Relaxed structures from a DFT study of the reaction Al(N(CH3)2)3* → Al(N(CH3)2)2* + N(CH3)2* on Al-terminated RuAl(100) precovered with 1.9 Me-amd per nm²

They can include metastable forms and reference structures, such as a clean host or a free molecule. Learned potentials proposed many of the starting structures, and made any amorphous part.

A slab (Al72C12H27N6Ru54), relaxed in rev-vdW-DF2 with the first 72 atoms held:
171
Lattice="12.6974 0 0 0 12.6974 0 0 0 27.5" pbc="T T F"
Al 0 0 6
Al 4.233 0 6
Al 8.465 0 6
Al 2.116 2.116 6
Al 6.349 2.116 6
Al 10.581 2.116 6
Al 0 4.233 6
Al 4.233 4.233 6
Al 8.465 4.233 6
Al 2.116 6.349 6
Al 6.349 6.349 6
Al 10.581 6.349 6
Al 0 8.465 6
Al 4.233 8.465 6
Al 8.465 8.465 6
Al 2.116 10.581 6
Al 6.349 10.581 6
Al 10.581 10.581 6
Ru 2.116 0 7.496
Ru 6.349 0 7.496
Ru 10.581 0 7.496
Ru 0 2.116 7.496
Ru 4.233 2.116 7.496
Ru 8.465 2.116 7.496
Ru 2.116 4.233 7.496
Ru 6.349 4.233 7.496
Ru 10.581 4.233 7.496
Ru 0 6.349 7.496
Ru 4.233 6.349 7.496
Ru 8.465 6.349 7.496
Ru 2.116 8.465 7.496
Ru 6.349 8.465 7.496
Ru 10.581 8.465 7.496
Ru 0 10.581 7.496
Ru 4.233 10.581 7.496
Ru 8.465 10.581 7.496
Al 0 0 8.993
Al 4.233 0 8.993
Al 8.465 0 8.993
Al 2.116 2.116 8.993
Al 6.349 2.116 8.993
Al 10.581 2.116 8.993
Al 0 4.233 8.993
Al 4.233 4.233 8.993
Al 8.465 4.233 8.993
Al 2.116 6.349 8.993
Al 6.349 6.349 8.993
Al 10.581 6.349 8.993
Al 0 8.465 8.993
Al 4.233 8.465 8.993
Al 8.465 8.465 8.993
Al 2.116 10.581 8.993
Al 6.349 10.581 8.993
Al 10.581 10.581 8.993
Ru 2.116 0 10.489
Ru 6.349 0 10.489
Ru 10.581 0 10.489
Ru 0 2.116 10.489
Ru 4.233 2.116 10.489
Ru 8.465 2.116 10.489
Ru 2.116 4.233 10.489
Ru 6.349 4.233 10.489
Ru 10.581 4.233 10.489
Ru 0 6.349 10.489
Ru 4.233 6.349 10.489
Ru 8.465 6.349 10.489
Ru 2.116 8.465 10.489
Ru 6.349 8.465 10.489
Ru 10.581 8.465 10.489
Ru 0 10.581 10.489
Ru 4.233 10.581 10.489
Ru 8.465 10.581 10.489
Al 4.228 8.474 11.948
Al 10.58 10.584 11.945
Al 0.009 0.002 11.966
Al 4.23 0.002 11.962
Al 8.468 0 11.955
Al 2.124 2.116 11.98
Al 6.339 2.116 11.973
Al 10.588 2.128 11.962
Al 4.235 4.22 11.954
Al 8.476 4.237 11.976
Al 12.681 4.22 11.986
Al 6.358 6.346 11.95
Al 10.579 6.336 11.956
Al 2.107 6.361 11.954
Al 0.009 8.454 11.956
Al 8.46 8.455 11.953
Al 2.119 10.592 11.974
Al 6.339 10.59 11.962
Ru 2.097 0.022 13.532
Ru 6.358 0.027 13.535
Ru 0.016 2.097 13.538
Ru 8.455 2.135 13.503
Ru 2.107 4.227 13.5
Ru 6.359 4.214 13.52
Ru 0.002 6.319 13.535
Ru 8.458 6.319 13.548
Ru 4.232 6.351 13.482
Ru 6.348 8.468 13.521
Ru 10.577 8.465 13.493
Ru 0.012 10.586 13.505
Ru 4.201 10.578 13.544
Ru 8.464 10.574 13.53
Ru 10.615 12.691 13.51
Ru 4.24 2.12 13.563
Ru 10.578 4.236 13.583
Ru 2.116 8.497 13.551
Al 4.212 0 14.734
Al 8.497 0.021 14.735
Al 10.579 2.108 14.737
Al 4.229 4.241 14.748
Al 2.121 6.346 14.745
Al 10.583 6.361 14.749
Al 12.69 8.463 14.749
Al 10.605 10.579 14.749
Al 6.333 6.33 14.751
Al 8.467 8.446 14.763
Al 4.235 8.453 14.757
Al 6.33 10.602 14.757
Al 2.094 2.15 14.938
Al 0.033 4.173 14.943
Al 0.034 12.673 14.939
Al 6.384 2.141 14.957
Al 8.428 4.192 14.965
Al 2.069 10.647 14.951
N 6.767 2.154 16.904
N 1.966 2.416 16.891
N 0.345 4.113 16.895
N 8.116 4.074 16.917
N 1.812 10.77 16.905
N 0.126 12.405 16.892
H 5.674 0.374 17.033
H 8.869 6.019 17.043
H 3.072 0.659 17.103
H 11.706 1.459 17.102
H 11.454 5.445 17.091
H 3.55 9.637 17.131
C 1.264 3.365 17.526
C 0.866 11.487 17.533
C 7.502 3.068 17.557
C 11.946 0.56 17.693
C 6.33 0.985 17.668
C 2.816 1.549 17.7
C 12.292 5.073 17.697
C 8.595 5.199 17.724
C 2.664 9.908 17.725
H 10.989 0.068 17.952
H 7.178 0.335 17.958
H 3.762 2.039 17.992
H 0.194 5.957 17.99
H 2.167 8.965 18.02
H 9.486 4.953 18.326
H 7.814 5.589 18.399
H 12.426 0.908 18.623
H 2.31 1.188 18.612
H 5.773 1.248 18.583
H 11.865 4.621 18.609
H 3.028 10.416 18.634
C 1.529 3.624 18.995
C 0.608 11.23 19.004
C 7.648 2.929 19.058
H 1.428 4.691 19.227
H 7.984 1.912 19.31
H 2.538 3.312 19.283
H 0.804 10.181 19.256
H 12.265 11.452 19.266
H 8.369 3.635 19.476
H 0.814 3.082 19.637
H 6.683 3.082 19.568
H 1.255 11.849 19.648
